LDA+U run on TiVO4 (010) in P21/m, 9.2 Å thick finished: net magnetic moment μ = 0.2 μB/atom
DFT-HSE06 run on MnCo5 in P4/mmm, (110) surface, 6.9 Å film finished: net magnetic moment μ = 2.2 μB/atom
DFT-r2SCAN run on La2CrGa6 in Fm-3m (remark: not the ground state) finished: net magnetic moment μ = 0.3 μB/atom
DFT-PBEsol run on K2MnHgCl6 (110) in P-1, 3.6 Å thick (remark: not the ground state) finished: net magnetic moment μ = 0.5 μB/atom
HSEsol run on Zr3Fe (100) in Cmcm, 8.1 Å thick (remark: doubtful: the run may have ended in a false, metastable or unconverged electronic or spin state) finished: net magnetic moment μ = 0.3 μB/atom
DFT (LDA) run on MnAu2Zn in Fm-3m finished: net magnetic moment μ = 1.0 μB/atom [experiment: MnAu2Zn (B2, Pm-3m): saturation moment per atom = 1.15 μB]
HSE06+D3(BJ) run on VTe4 in P4/nbm finished: net magnetic moment μ = 0.3 μB/atom
HSE03 run on TiRh2, (010) film, thickness of about 12 Å, with substitution of the outermost Ti by Mn finished: net magnetic moment μ = 0.6 μB/atom
DFT-PBEsol run on Ni4Zn in I4/m, (110) surface, 3.9 Å film finished: net magnetic moment μ = 0.4 μB/atom
optPBE-vdW run on Cs2K2NiO4 in Cm finished: net magnetic moment μ = 0.2 μB/atom
optB88-vdW run on Ca2MnI6 in R-3 finished: net magnetic moment μ = 0.6 μB/atom
DFT-r2SCAN run on MnFe4Ni in Amm2 finished: net magnetic moment μ = 2.6 μB/atom
TASK run on HoVO4 (100) in I41/amd, 7.1 Å thick finished: net magnetic moment μ = 0.7 μB/atom
N12 run on SnMoO4 in I41md (remark: not the ground state) finished: net magnetic moment μ = 0.3 μB/atom
DFT-HSE06 run on rutile VO2 (101), 11.9 Å thick finished: net magnetic moment μ = 0.3 μB/atom
r2SCAN+rVV10 run on CrAu8 (110) in I4/mmm, 12.2 Å thick finished: net magnetic moment μ = 0.5 μB/atom